Computed values

Nb3MoGa (Imma) by r2SCAN => average Bader charge of Nb 0.42 e, average Bader charge of Mo -0.51 e, average Bader charge of Ga -0.75 e
CaLa2Rh4Sb3 (P-4m2, #115) by r2SCAN => average Bader charge of Ca 1.24 e, average Bader charge of La 1.57 e, average Bader charge of Rh -0.92 e, average Bader charge of Sb -0.23 e
huangite CaAl6(SO4)4(OH)12 by r2SCAN+rVV10 => average Bader charge of Ca 1.70 e, average Bader charge of Al 2.61 e, average Bader charge of H 0.63 e, average Bader charge of S 4.12 e, average Bader charge of O -1.48 e
AgAuZn (P-6m2) by r2SCAN => average Bader charge of Ag 0.08 e, average Bader charge of Au -0.51 e, average Bader charge of Zn 0.43 e
LaCuSnS3 (Pnma, #62) by r2SCAN => average Bader charge of La 1.89 e, average Bader charge of Cu 0.48 e, average Bader charge of Sn 1.09 e, average Bader charge of S -1.16 e
Sr4LaTe5 (I4/mmm, #139) by r2SCAN+rVV10 => average Bader charge of Sr 1.46 e, average Bader charge of La 1.58 e, average Bader charge of Te -1.49 e
SrBeNpN3 (P2_1/m, #11) by r2SCAN => average Bader charge of Sr 1.52 e, average Bader charge of Be 1.70 e, average Bader charge of Np 2.22 e, average Bader charge of N -1.81 e
La2Pd4Zn3Al (P-4m2) by r2SCAN => average Bader charge of La 1.59 e, average Bader charge of Pd -1.18 e, average Bader charge of Zn 0.07 e, average Bader charge of Al 1.34 e